With r²SCAN, we obtain for interstitial C next to interstitial O in 4H-SiC [P63mc] (4H polytype, charge +2, Cs symmetry, atom: the defect's C, with 2 C and 1 Si as neighbours) (remark: further local modes may be missing) an ωE (stiffest axis, all other atoms clamped) of 1292 cm^-1, a middle principal Einstein frequency of the atom with the rest of the lattice held fixed of 898 cm^-1 and a single-atom vibrational frequency in the softest direction with all other atoms frozen of 574 cm^-1.
With r2SCAN+rVV10//rev-vdW-DF2, we obtain for the reaction Al(acac)Cl2* → AlCl2* + acac* on Al-terminated θ-CuAl2(001) (acac: acetylacetonate) (remark: the same calculation in rev-vdW-DF2 missed its lab check; an adsorbate has partly split; DFT didn't follow the whole path) a forward activation barrier from the adsorbed reactant of 0.99 eV.
Calculations on a single Cu adatom on a pseudomorphic two-layer Rh film on Cu(111) with GGA-PBEsol (remark: not checked against measurements; the adatom is partly embedded, or the surface buckles under it; probably depends on the cell's size; the added element's arrangement is assumed) yield a lowest hopping diffusion barrier of 0.501 eV.
Calculations on one N2 molecule in organosilicate glass (SiCOH) with CH3/Si = 1 (Si22C22O33H66 model) (at the bottleneck of one simulation cell, centered 1.81 Å from the nearest atom of the unperturbed glass, shortest guest–host contact N···H 2.46 Å) with PBE0-D3(BJ) on r2SCAN+rVV10 geometries (remark: not checked against measurements; the glass is a bond-switching model; one of the path's saddles is unconfirmed, so the barrier may be too low) yield a percolation barrier for permeation through the glass, measured from the free gas of 0.21 eV and an ETS − E_min for diffusion (TS: highest point of the easiest path through the glass, min: lowest-energy site) of 0.41 eV.